{"formula": "lead squarate", "sg": "I4/mcm, #140", "xc": "r2SCAN+rVV10", "static dielectric constant": 20.1}